{"formula": "Ca2 Ga1 Ge2 Rh5", "sg": "P4/mbm", "xc": "r²SCAN", "product of resistivity and electron mean free path along the least favourable axis [×10⁻¹⁶ Ω m²]": 52.6}